CoRuZrGe (F-43m) by DFT (r2SCAN) → elastic constant C12 159.8 GPa, elastic constant C44 74.34 GPa, largest spin moment on one atom 1.166 μB, Poisson's ratio (Hill average) 0.354, longitudinal speed of sound in a polycrystal 5.465 km/s, transverse speed of sound in a polycrystal 2.598 km/s
Ga$_{3}$AgBa (I4mm), +1.12% shear strain between [001] and [100] by PET-OMat-S (machine-learned potential) → energy relative to the unstrained cell 0.296 meV/atom, shear stress 0.323 GPa
Nb2Mo5Co (Pmmm) by DFT (r2SCAN) → volume 15.7 Å³/atom
CoCa$_{2}$O$_{3}$ (C2/m) by DFT (PBEsol) (remark: not the ground state) → reflectance at 589 nm 21.77 %, refractive index at 589 nm 2.745, extinction coefficient at 589 nm 0.104, refractive index at 193 nm 1.914, extinction coefficient at 193 nm 0.921
Al$_{7}$NiCo$_{2}$Ru$_{4}$ (C2/m) by rVV10 (remark: doubtful: it includes the strain energy of another functional's geometry) → energy of formation -0.65 eV/atom
ordered In$_{0.375}$Ga$_{0.125}$Al$_{0.5}$Sb$_{0.125}$As$_{0.875}$ (Pm), +1.2% biaxial strain in the (100) plane by r2SCAN0 → calculated smallest direct gap 1.665 eV
C28H32CdO9 (C2), at 3 GPa by r2SCAN+D3(BJ) → density 1.883 g/cm³, mean distance to the nearest neighbour 1.144 Å, shortest distance from Cd to its first shell of neighbours 2.246 Å, change in volume -13.19 %
CaLaPt2Ni6B2 (P6/mmm) by MN15-L → reflectance at 589 nm 54.60 %, refractive index at 589 nm 3.321, extinction coefficient at 589 nm 3.255, refractive index at 193 nm 1.327, extinction coefficient at 193 nm 1.781